PW6B95-D3(BJ)//ωB97X-D3(BJ) predicts that the reactant complex of the gas-phase ligand exchange Cu(iPr-amd) + SiH(CH3)3 → CuH + Si(CH3)3(N(C(CH3)(NCH(CH3)2))(CH(CH3)2)) (singlet; iPr-amd: N,N'-diisopropylacetamidinate) (remark: not checked against measurements) has a relative enthalpy at 298 K (vs. separated reactants) of -97.9 kJ mol⁻¹.
HSE06 hybrid DFT gives the C_O–Mg_Al pair in sapphire (Al₂O₃) (charge-state-specific ground-state geometry) (remark: the supercell may bias an open shell's anisotropy; a charge isn't stable at this strain; not checked against measurements) a formation energy at -2% (001) biaxial strain relative to the unstrained crystal, q = 0 of 569 meV.
HSE06 on r²SCAN geometries gives a Zn atom (bonded to 4 O; 2.43 Å from the defect) at an O vacancy holding two H (charge +2; as one H on metal and a hydroxyl; the missing O was bonded to 4 In; nearest metals In at 2.1 Å, In at 2.3 Å, In at 2.3 Å, In at 2.7 Å and Zn at 3.7 Å) in amorphous In-Zn mixed oxide with a molar In-to-Zn ratio of 2:1 (remark: such values missed their lab check; a learned potential made the glass) a ⁶⁷Zn quadrupolar coupling constant C_Q of -18.0 MHz.
rev-vdW-DF2//r²SCAN+rVV10 gives MoF6 adsorbed on hydroxylated wurtzite ZnO(10-10), with 3.0 terminal OH, 3.0 bridging OH and 3.0 H2O per nm² (coverage 0.75 per nm², intact) (remark: not checked against measurements; at best metastable, as a reacted form is lower in r2SCAN+rVV10; a bond of the surface opens) an adsorption energy, defined as E(adsorbate/surface) − E(surface) − E(free adsorbate) of -1.31 eV.
r2SCAN meta-GGA predicts that Co_Hf in ordered Hf₀.₅Zr₀.₅O₂ (P1̄, no. 2) (ordered phase of the alloy) has a Co–O nearest-neighbour bond length for charge -3 of 2.04 Å and an off-center displacement of Co (charge state -3) of 0.43 Å.
r2SCAN meta-GGA gives N_O defect near the interface between amorphous Al₂O₃ and the amorphous InGaZn₄O₇ beneath it (a-InGaZn₄O₇ side of interface 1, d = 6.4 Å) (remark: one site in one model; one charge is only metastable; the glass itself may hold the carrier; includes a wider rearrangement of the stack; the same calculation in HSE06 missed its lab check) a thermodynamic transition level ε(+4/+3) relative to the valence band maximum of amorphous InGaZn₄O₇ of -0.02 eV.
PBEsol ΔSCF on HSE06 geometries gives an In atom (bonded to 4 O at 2.04 to 2.32 Å and 1 Zn at 2.95 Å; 2.0 Å from the defect's centre; 7.0 Å into the amorphous In3GaZn2O8 from the interface) at an O vacancy (charge 0; 5.2 Å into the amorphous In3GaZn2O8 from the interface) in a stack of a-Al₂O₃/a-In₃GaZn₂O₈ stack (remark: atoms' shifts narrowly missed their lab check; one small model of the interface) an In 3d chemical shift from the average binding energy in the bulk-like region of the amorphous In₃GaZn₂O₈ in the absence of the defect of -0.05 eV, an initial-state term of the In 3d XPS chemical shift, measured from the mean peak position within the amorphous In₃GaZn₂O₈ layer of the model without the defect of 0.40 eV and a screening contribution to the In 3d binding-energy shift with respect to the average inside the a-In₃GaZn₂O₈ without the defect of -0.45 eV.
r²SCAN+rVV10 predicts that the band of the symmetric N-C stretch of CH3 bonded to N (2 modes per cell) at the reacting site after the step N-H* + HfCp(NMe2)3 → N-Hf(C5H5)(NMe2)2* + HNMe2 on β-Si3N4(0001) with 6.0 NH2 and 6.0 NH per nm² (1.5 nm² cell) (remark: not checked against measurements; the product may have lower forms) has an out-of-plane IR intensity per cell of 10 km/mol.
rev-vdW-DF2 on r²SCAN+rVV10 geometries predicts that one Re atom on free-standing single-layer 1H-MoS₂ with 3 vacant S columns around one ring (remark: the same calculation in r2SCAN+rVV10 missed its lab check; a lower state that displaces an atom of the sheet isn't counted) has a depth of the deepest binding site below the free-atom energy (positive if bound) of 7.02 eV and a lowest-energy-site energy with respect to an adatom on the pristine monolayer of -5.16 eV.
r2SCAN meta-GGA predicts that cubic NNb (Fm3̄m, no. 225) (stretched equally in all directions within (110), thickness unconstrained) (remark: in r2SCAN the structure is unstable, or nearly so, even before it's strained) has a volume strain ε_V at 20% in-plane biaxial strain of 25.9 %, a volume strain ε_V at 22% in-plane biaxial strain of 29.6 %, a volume strain ε_V at 24% in-plane biaxial strain of 33.6 %, a volume strain ε_V at 26% in-plane biaxial strain of 37.1 %, a volume strain ε_V at 28% in-plane biaxial strain of 40.5 % and a volume strain ε_V at 30% in-plane biaxial strain of 43.8 %.
RPBE predicts that Sb substituting for Si at the coincidence interface of C54 TiSi2(001) with bcc Ta(110) (one solute atom per 1.18 nm², matched at 6:15 surface cells, rotated by 10.7°, Ta strained by 1.6% and 0.2%, with a the shortest axis and c the longest) (remark: the same calculation in r2SCAN missed its lab check; an idealized interface, with no sites tried inside the Ta; the conductor would break within itself first) has a Rice-Wang embrittlement energy per solute atom, signed negative for embrittlers and positive for cohesion enhancers, solute ending up on the Ta fracture surface of -1.25 eV.
r²SCAN ΔSCF on r²SCAN+rVV10 geometries gives a Cl atom (bonded to Si of the surface) of reacted SiH2Cl2 (split into ClH2Si (on Si) and Cl (on Si)) on clean Si(111)-(2×2) adatom–rest-atom surface (adsorbate coverage of 0.65 per nm²) (remark: not checked against measurements; the real surface's full reconstruction is left out; other products may be lower) a ΔBE(Cl 2p3/2) vs. Cl bonded to Si in SiH₂Cl₂(g) of -2.69 eV, an initial-state term of ΔE_B(Cl 2p3/2) relative to Cl attached to Si in SiH₂Cl₂ gas of -0.30 eV and a final-state relaxation contribution to the Cl 2p3/2 chemical shift from chlorine bonded to silicon in the free SiH₂Cl₂ molecule of -2.39 eV.
RPBE//rev-vdW-DF2 gives the reaction Si3H8* → SiH3SiH2* + SiH3* on Ni/Si-terminated NiSi(111) precovered with 1.9 (EtCp) per nm² (surface cell area 1.54 nm²) (remark: not checked against measurements) a ΔE_rxn (species adsorbed separately) of -1.74 eV.
transition-state theory on r²SCAN+rVV10 predicts that a single W adatom on Cu(111) under 1.5% of biaxial tension (remark: not checked against measurements; only a scale, as the barrier is under 3 kT) has an adatom hop rate per path along the easy diffusion direction at 25 °C of 6.2e+11 s⁻¹, an adatom hop rate per path along the easy diffusion direction at 100 °C of 7.2e+11 s⁻¹, an adatom hop rate per path along the easy diffusion direction at 250 °C of 8.7e+11 s⁻¹ and an adatom hop rate per path along the easy diffusion direction at 400 °C of 9.7e+11 s⁻¹.
r2SCAN meta-GGA predicts that Sc- and P-codoped o-HfO₂ (Pca2₁), Sc at 3.12% and P at 3.12% of the cation sublattice (mechanically free, single Hf₃₀ScPO₆₄ SQS, monodomain, long axis as 1, polarization as 3, sign of P taken from the fluorite reference) (remark: not checked against measurements) has a C44 of 89 GPa, a C55 of 78 GPa and a C66 of 119 GPa.
harmonic transition-state theory on r²SCAN+rVV10//rev-vdW-DF2 predicts that the reaction MoI* + H* → Mo* + HI* on Mo/Si-terminated tetragonal MoSi2(110) (remark: the same calculation in rev-vdW-DF2 missed its lab check on barriers; no saddle, and the path may rise further) has a log10 of the forward reaction rate per site in s⁻¹ at unit coverages and 200 °C of -7.6, a log10 of the forward reaction rate per site in s⁻¹ at unit coverages and 300 °C of -3.9, a log10 of the forward reaction rate per site in s⁻¹ at unit coverages and 400 °C of -1.3 and a log₁₀(k_−1/s⁻¹), reverse step, per site with θ = 1 for each reacting adsorbate, T = 300 °C of 13.1.
G0W0@ωB97X-D3(BJ)//ωB97X-D3(BJ) gives gaseous AsO2Cl (name: chlorodioxoarsenic) (remark: not checked against measurements) an E_B of occupied level 9 (numbered from the HOMO, degenerate levels grouped) of 27.2 eV, an E_B of occupied level 10 (numbered from the HOMO, degenerate levels grouped) of 30.2 eV and an E_B of occupied level 11 (numbered from the HOMO, degenerate levels grouped) of 31.6 eV.
RPBE on r²SCAN geometries gives interstitial Nb (Nbᵢ) diffusion in cubic NW (Pm3̄m, no. 221) (remark: not checked against measurements; a lower path may be missing) a diffusion barrier along [001] of 6.54 eV, an E_m (3D), upper bound of 7.16 eV and a solution energy at the highest saddle point, relative to bulk Nb of 6.00 eV.
DD-r²SCAN predicts that Tc_C in cubic diamond (C) (N↑ − N↓ equivalent to 1 μB at q = 0 and 0 μB at q = -1) (remark: such values missed their lab check) has a Franck–Condon relaxation energy in charge state 0 after a vertical transition from charge state -1 of 0.03 eV, a Huang–Rhys factor S for relaxation in charge state 0 from the geometry of charge state -1 of 0.35, an effective phonon energy ħΩ in charge state 0, along the 0/-1 configuration coordinate of 91 meV, a Franck–Condon relaxation energy in charge state -1 after a vertical transition from charge state 0 of 0.03 eV, a Huang–Rhys factor S for relaxation in charge state -1 from the geometry of charge state 0 of 0.35 and an effective phonon energy ħΩ in charge state -1, along the 0/-1 configuration coordinate of 94 meV.
r2SCAN meta-GGA gives a freestanding 1.54-nm-diameter nanowire oriented along the [110] direction of cubic Ta (Im3̄m, no. 229) (periodic cell containing 48 atoms) (remark: this method missed its lab check on elements' work functions; magnetic here, unlike the bulk, perhaps spuriously) a workfunction ϕ of 3.95 eV.
LAK on r²SCAN geometries predicts that an In atom (bonded to 6 O; 3.42 Å from the defect) at interstitial H (charge +1; as a hydroxyl; nearest metals In at 2.6 Å, In at 2.7 Å, In at 3.1 Å, In at 3.3 Å and In at 3.4 Å) in amorphous In₂O₃ (remark: such values missed their lab check, which had only other elements; a learned potential made the glass; includes a lasting rearrangement of the glass) has an indium-115 quadrupolar coupling C_Q of 126 MHz.
rev-vdW-DF2 predicts that CH₃CH₂OH* → CH₂CH₂OH* + H* on Ir(111) precovered with 7.8 CO/nm² (surface cell area 1.03 nm²) (remark: the barrier may be too high, as the path starts above the reactants' lowest state; the layer rearranges into a higher form than its reference, and a lower one may exist) has a stretched C-H bond length in the TS geometry (bond breaking) of 1.50 Å, an imaginary frequency of the transition state (magnitude, rigid slab) of 827 cm^-1, a Q_ads^TS (Bader, net) of 0.16 e and a zero-point energy contribution to the forward activation barrier of -0.12 eV.
harmonic transition-state theory on RPBE//rev-vdW-DF2 gives the reaction Rh(CH2CHCH2)(CO)2* → Rh(CH2CCH2)(CO)2* + H* on Si-terminated MnP-type RhSi(011) (axes b < a < c) precovered with 3.8 CH2CHCH2 per nm² (surface cell area 1.58 nm²) (remark: the layer has a lower arrangement that the search missed; the surface itself rearranges; the barrier may be too low, as DFT didn't follow the whole path; may be too fast, as any rise to the separated fragments isn't counted; the reactant is unbound in this method, so this means little) a lg(k_fwd/s⁻¹) at 200 °C of 1.2, a lg(k_fwd/s⁻¹) at 300 °C of 3.4 and a lg(k_fwd/s⁻¹) at 400 °C of 5.0.
PBEsol on HSE06 geometries gives F on O's site next to a vacancy of Mg in MgO (Fm-3m) (charge 0, spin 1/2, about C4v symmetry, nucleus: O with 5 Mg at 2.14 to 2.23 Å, with the most spin) (remark: HSE06, which gave the structure, may spread the hole too far) an isotropic ¹⁷O hyperfine constant A_iso of -22.7 MHz, an axial component of the ¹⁷O hyperfine tensor, (A∥ − A_iso)/2 of -68.0 MHz, an e²qQ/h for ¹⁷O of -7.91 MHz and a local spin population from Voronoi analysis of 0.466 electrons.
RPBE on r²SCAN geometries predicts that Se on Nb's site at the coherent twin boundary on (112) in Nb (Im-3m) (after sliding sideways from the ideal structure) (remark: not checked against measurements; the reference site may not be converged) has an E_seg at the site nearest the fault plane, negative for binding of -0.169 eV and a minimum segregation energy among sites near the fault, negative if attractive of -0.234 eV.
r²SCAN with HSE06 band edges predicts that Ca_Dy in cubic Dy₂O₃ (Ia3̄, no. 206) (Wyckoff 8a site with 6 O neighbours, mean distance 2.28 Å, under the most favourable growth conditions, Δμ_Ca = -5.31 eV and Δμ_Dy = -7.83 eV relative to the elemental phases) (remark: the guest's 4f shell is frozen; not checked against measurements) has a formation energy E_f of the defect with charge +1 for a Fermi level at the top of the valence band of 1.19 eV and a formation energy with the Fermi level at midgap of -0.18 eV.
ωB97M-V/C-PCM//B3LYP-D4 predicts that the aqueous cleavage of the Si-O bond of SiF3-OSi(OH)3 (a cluster model of SiO2) by HF (1 further explicit water, etchant at 1 mol/L, associative path) (remark: this method missed its lab check; the change with temperature is unreliable; rough, as its top isn't a saddle) has a log10 of the pseudo-first-order Eyring rate constant per bond in s⁻¹ at 80 °C and 1 mol/L etchant of 5.5.
TASK on r²SCAN geometries predicts that Ta-substituted anatase TiO₂ (I41/amd) ([Ta] = 4.6×10²⁰ cm⁻³, 1.56% of Ti sites) (regularly spaced neutral dopants, constrained to the pristine r2SCAN cell, no SO coupling) (remark: the same calculation in HSE06 missed its lab check) has an electron optical mass parallel to c for the rigid-band host at equal carrier concentration of 5.26 m₀ and a conductivity effective mass perpendicular to c (pristine host, rigid-band model, same electron density) of 0.570 m₀.
r²SCAN+rVV10 gives the ligand transfer Cl* + Hacac → acac* + HCl, which hands acac to a top Zn atom (originally bonded to 4 Cl) on δ-ZnCl₂(100) surface (1.82 nm² surface cell) a q_Bader(Zn, reacting atom) at the TS of 1.26 e, a q_Bader(Cl, reacting atom) at the TS of -0.48 e and a q_Bader(H, reacting atom) at the TS of 0.47 e.
LAK on r²SCAN geometries gives Sb-substituted R3m InGaZnO₄ (Zn-site fraction 4%, dopant density 4.9×10²⁰ cm⁻³) (Ga and Zn ordered into separate layers, periodic C_1h impurity centers in the neutral charge state, lattice vectors from r2SCAN before doping, SOC off) (remark: the same calculation in HSE06 missed its lab check) a computed band gap change of the undoped host at the same electron concentration in a jellium background of 0.006 eV, an optical bandgap increase of the undoped host with as many excess electrons in a homogeneous neutralizing background of 0.773 eV, an optical effective mass m*_opt of the dopant-free host with as many extra electrons and a uniform neutralizing background of 0.359 m₀ and a bare plasma energy of the jellium-doped host at the same electron density of 1.37 eV.
PBEsol ΔSCF on r²SCAN+rVV10 geometries gives a C atom (bonded to 2 H, N and C; C-N 1.46 Å, C-C 1.52 Å; one of 7 alike) of intact adsorbed Hf(NEt2)4 on amorphous SiO₂ with 4.1 F atoms/nm² (adsorbate coverage of 0.69 per nm²) (remark: not checked against measurements; one small patch, and a learned potential made the glass; the surface is metastable, as it has a lower form) a core-level C 1s binding-energy shift (relative to C bonded to 2 H, N and C in gaseous Hf(NEt2)4, a mean over 8 such atoms) of 0.44 eV.
RPBE//r²SCAN+rVV10 predicts that the reaction Hf* + 4 Cl* + CNCH3(g) → Hf vacancy + HfCl4(CNCH3)(g) at a top Hf atom (originally bonded to 4 O and 3 Cl) on chlorinated monoclinic HfO2(-111), with 9.2 Cl per nm² (1.31 nm² cell) (remark: not checked against measurements; includes the strain of a crowded layer; may include a rearrangement of the surface) has an energy change of the overall reaction per etched atom of -2.95 eV.